r2SCAN gives Ba2Sr2PdAu2 intermetallic (space group C2/m) (remark: metallic, and in good metals electrons carry most of the heat) a B/G of 2.74, a P-wave velocity VP of 2.54 km/s, a speed of sound (transverse waves) of 1.26 km/s, a mean sound velocity vm of 1.41 km/s, a Debye temperature of 127 K and an amorphous limit of the lattice thermal conductivity of 0.26 W m⁻¹ K⁻¹. r2SCAN predicts that CuGa2Ir2MnTi2 (space group P-4m2) has a Ti 3d PDOS per atom integrated over occupied states of 2.9, an occupied Ti 3d band center relative to the Fermi level of -2.45 eV, a Mn 3d PDOS per atom integrated over occupied states of 5.6, an occupied Mn 3d band center relative to the Fermi level of -3.05 eV, an Ir 5d PDOS per atom integrated over occupied states of 8.0 and an occupied Ir 5d band center relative to the Fermi level of -3.40 eV. r2SCAN predicts that YRh3P2 (space group C2/m) has an interband ε2 averaged over 800–2500 nm of 29. r2SCAN predicts that La3Mg2Ga4 (space group C2/m) has a Fermi-level density of states of 0.49 per eV per atom.